Calculated properties

Formula	Space group	Method	Remark	ΔEf [eV atom⁻¹]
hexagonal intermetallic Mg2FeGa3	P63/mmc	DFT-HSE06	doubtful: it includes the strain energy of another functional's geometry	-0.06
tetragonal intermetallic FeCo5Zn2	I4/mmm	DFT-PBEsol	-	0.00